Simulation summary

the reaction HCOO* → HCO* + O* on Ir(111) / rev-vdW-DF2 (remark: this method missed its lab check) / ETS − EIS, with the adsorbed reactant as initial state 1.42 eV
transition state in the aqueous cleavage of the Ge-H bond of GeH2(SiH3)-H (a cluster model of SiGe) by F⁻, 3 further explicit waters, etchant at 1 mol/L, direct path with no adduct; at this point: Ge-F forms, Ge-H breaks and H transfer / B3LYP-D4/C-PCM / Ge–H distance to the leaving group 2.185 Å / magnitude of the unstable-mode frequency 477 1/cm / r(Ge–F, forming) 1.893 Å / bond angle between the attacking and departing groups 177 degrees
surface reaction SiF₂I* → SiF₂* + I* on the Ni-terminated δ-Ni₂Si(100) surface (axes b < a < c) / harmonic transition-state theory on optB88-vdW//rev-vdW-DF2 (remark: the same calculation in rev-vdW-DF2 missed its lab check on barriers) / log10 kb (s⁻¹ per site, unit coverages) at 300 °C 9.7
amorphous InGaZnO_x (In/Ga/Zn molar ratio 3/1/2), In atom (neighbours O at 2.05, 2.06, 2.09, 2.21 and 2.31 Å; nearest metal Zn at 3.14 Å), defect-free, quenched sample 5 / LAK ΔSCF on r²SCAN geometries (remark: not checked against measurements; a learned potential made the glass) / In 3d core-level shift (CLS) from the mean In binding energy in the pristine film -0.15 eV
lone tantalum atom on a free-standing one-layer 1T-ZrS₂ membrane with one missing S atom in the top face / HSE06+rVV10 on r²SCAN+rVV10 geometries (remark: the same calculation in r2SCAN+rVV10 missed its lab check; a lower state that displaces an atom of the sheet isn't counted) / binding energy at the global-minimum site with respect to the free atom, positive if bound 6.34 eV / ΔE at the most stable site, relative to an adatom on the defect-free sheet -0.66 eV
the reaction CCHCC* → CHC* + C2* on Si-terminated PtSi(011) (axes b < a < c) / rev-vdW-DF2 (remark: not checked against measurements) / reaction energy E_rxn, non-interacting separate adsorbates 1.48 eV
amorphous SiO₂ with 4.1 OH groups per square nanometer, reaction O-H* + O-AlMe(OiPr)* → (O)2Al(OiPr)* + CH4 (later ligand exchange; following O-H* + AlMe2(OiPr) → O-AlMe(OiPr)* + CH4; the grafted Al is bonded to one O and one OH of the surface), 1.45 nm² cell / r²SCAN+rVV10 (remark: one patch of a glass that a learned potential made) / Bader charge of the reacting Al atom at the transition state 2.55 e / Bader charge of the reacting C atom at the transition state -0.75 e
monoclinic HfO₂ (P2₁/c), C substitutional on Hf (C_Hf), neutral, C relaxed off the site, like an interstitial beside a vacancy, 1e20 defects/cm³, 300 K, relaxation-time approximation / HSE06 (partly with r²SCAN force constants) + T-matrix and Boltzmann transport (remark: the same calculation in r2SCAN missed its lab check; the host's anharmonic force constants fit less well than usual) / cut-off frequency below which phonon modes account for 50% of the lattice heat conduction 2.0 THz / MFP below which phonons contribute 50% of the lattice thermal conductivity 32 nm
zinc blende InP, indium–phosphorus divacancy (V_In–V_P), charge -1, spin 1/2, about C3v symmetry, nucleus: In with 4 P at 2.55 to 2.58 Å, 4.06 Å from the atom with the most spin, mean of 3 alike / r²SCAN on HSE06 geometries (remark: this charge is never the stable one; the isotropic part lacks core polarization; in a test radical the isotropic part was over 25% off the all-electron value) / Fermi contact hyperfine parameter a of ¹¹⁵In 48.6 MHz / axial hyperfine parameter b for indium-115 (with A∥ = a + 2b) 3.71 MHz
amorphous In-Ga-Zn oxide (In:Ga:Zn = 4:1:1), Zn atom (bonded to 4 O; 2.60 Å from the defect) at interstitial H (charge -1; as a hydroxyl; nearest metals In at 2.4 Å, Zn at 2.6 Å, In at 2.8 Å, In at 2.8 Å and In at 3.1 Å) / r2SCAN (remark: such values missed their lab check; a learned potential made the glass; metals trap two of the electrons, and in HSE06 such forms are almost never as stable as charge +1; includes a lasting rearrangement of the glass) / nuclear quadrupole coupling constant C_Q of ⁶⁷Zn 28.7 MHz / asymmetry parameter η of the electric field gradient tensor 0.78
gas-phase oxygen atom transfer reaction WO₂Cl₂ + CO → WOCl₂ + CO₂ / ωB97X-D3(BJ) / 298 K reaction entropy at 1 bar 15.1 J/(mol K) / zero-point energy correction to the reaction enthalpy 6.5 kJ mol⁻¹
aqueous cleavage of the B-O bond of B(OH)2-OSi(OH)3 (a cluster model of borosilicate glass) by HF with HCl, 3 further explicit waters, etchant at 1 mol/L, its parts already together, associative path / ωB97M-V/SMD//B3LYP-D4 (remark: this method missed its lab check; the change with temperature is unreliable) / ΔG‡ at 80 °C (maximum rise in G from the reactants or any prior minimum) 46.2 kJ mol⁻¹ / base-10 logarithm of the per-bond Eyring rate in s⁻¹ at 80 °C and a pre-associated etchant concentration of 1 mol L⁻¹ 6.0
Cu substituting for Al at the coincidence interface of Al-terminated θ-CuAl2(001) with Ti(0001), one antisite atom per 1.08 nm², matched at 3:15 surface cells, rotated by 15°, Ti strained by 0.1% and -3.6% / r2SCAN (remark: not checked against measurements; an idealized interface, with no sites tried inside the Ti; the partner has distorted; may not be fully relaxed; the host has moments that may be an artifact; the interface was relaxed in a higher electronic state; the conductor would break within itself first) / free-surface segregation energy from a substitutional site in bulk CuAl2 (negative if bound) (antisite atom on the Ti fracture surface) 0.13 eV
Cl/Si(100), coverage 10.2 Cl nm⁻², adsorbed on the clean p(2×2) buckled-dimer reconstruction, 1.18 nm² cell / r²SCAN+rVV10 (remark: a rebuilt layer, which a real surface needn't reach) / mean Bader charge before the modification, lifted surface Si bonded to 3 Cl of the added atoms -0.36 e / post-modification mean Bader charge, lifted surface Si bonded to 3 added Cl 2.21 e
Cp ligand loss from Al(N(CH₃)₂)(Cp)* to give Al(N(CH₃)₂)* and adsorbed Cp on Al/Sc-terminated Al₃Sc(111) / optB88-vdW//rev-vdW-DF2 (remark: the same calculation in rev-vdW-DF2 missed its lab check) / ETS − EIS, with the adsorbed reactant as initial state 0.48 eV
thermal ALD of Ru on Ru(10-15) from Ru(cymene)(chd), then H2, doses: 10 Pa for 2 s then 100 Pa for 10 s, with 5 s purges, chd: 1,3-cyclohexadiene, cymene: p-cymene / a mean-field microkinetic model on rev-vdW-DF2 (worse than guessing on published processes) (remark: this model missed its lab check; every site acts as a step edge in the model; the precursor already loosens a ligand as it lands; the model has no sink for the precursor's carbon, so any that stays limits growth; by-products leave only because the model's crowding weakens their binding; unlimited, CVD-like growth from an endless supply of gas, with solid C favoured) / net number of Ru atoms deposited per unit area per cycle at 300 °C 55 atoms/nm² / net number of Ru atoms deposited per unit area per cycle at 400 °C 110 atoms/nm²
ZnEt2 adsorbed on bare β-Si3N4(0001), coverage 0.67 per nm², reacted: split into ZnC2H5 (on N and Si) and C2H5 (on Si), 1 Zn-C bond opened / RPBE-D3//r²SCAN+rVV10 (remark: not checked against measurements; the surface is metastable, as it has a lower form; other products may be lower) / energy change on reactive adsorption of the gas-phase molecule (negative if exothermic) -3.69 eV
amorphous Ga-Zn oxide (Ga:Zn = 1:1), O atom (bonded to 4 Zn; 2.77 Å from the defect) at interstitial H (charge +1; as a hydroxyl; nearest metals Ga at 2.3 Å, Zn at 2.3 Å, Ga at 2.4 Å, Ga at 2.6 Å and Zn at 2.8 Å) / HSE06 on r²SCAN geometries (remark: such values missed their lab check; a learned potential made the glass) / C_Q (e²qQ/h) of ¹⁷O -2.94 MHz
unsupported (210) nanosheet of 5 cation layers taken from cubic rock-salt MgO (Fm-3m), bare / r²SCAN+rVV10 (remark: not checked against measurements) / average nearest-neighbour bond length in cation plane 1 counted inwards from the surface (mean of upper and lower faces) 2.047 Å / average nearest-neighbour bond length in cation plane 2 counted inwards from the surface (mean of upper and lower faces) 2.055 Å / average nearest-neighbour bond length in cation plane 3 counted inwards from the surface (mean of upper and lower faces) 2.097 Å
gas-phase reaction BCl2(OEt) → BCl2 + OEt / r²SCAN-D4//PBE0-D3(BJ) (remark: not checked against measurements) / bond dissociation enthalpy (BDE) at 298 K 529.4 kJ mol⁻¹
amorphous indium gallium oxide with an atomic In:Ga ratio of 2:1, O atom (bonded to 2 In and 1 Ga; 3.04 Å from the defect) at an O vacancy (charge 0; the missing O was bonded to 2 In and 1 Ga; nearest metals In at 1.7 Å, In at 1.7 Å, Ga at 2.6 Å, Ga at 3.1 Å and Ga at 3.3 Å) / LAK on r²SCAN geometries (remark: such values missed their lab check; a learned potential made the glass; it may ionize in a larger cell) / C_Q (e²qQ/h) of ¹⁷O 4.10 MHz
surface reaction Al(CH₃)₃F_ads → Al(CH₃)₂F_ads + CH₃_ads over Mo(111) / harmonic transition-state theory on r²SCAN+rVV10//rev-vdW-DF2 (remark: the same calculation in rev-vdW-DF2 missed its lab check on barriers; no saddle, as the path falls straight to the products) / base-10 logarithm of the forward reaction rate constant in s⁻¹ at 200 °C 12.0 / base-10 logarithm of the forward reaction rate constant in s⁻¹ at 300 °C 12.1 / base-10 logarithm of the forward reaction rate constant in s⁻¹ at 400 °C 12.2 / log10 kb (s⁻¹ per site, unit coverages) at 300 °C -4.3
Cu (Fm3̄m), oxygen interstitial at an edge dislocation with Burgers vector b = 1/2⟨110⟩, Burgers vector 1/2⟨110⟩, line along ⟨112⟩, glide plane (111), one defect per 8.7 Å of line / PBEsol / dNN(O) in the bulk 1.95 Å / Löwdin atomic charge on O (bulk) -1.07 e
the gas-phase dissociative ionization e⁻ + BH2Et → BHEt⁺ + H + 2 e⁻ / CCSD(T)//ωB97X-D3(BJ) (remark: not checked against measurements) / thermochemical onset at 0 K 11.29 eV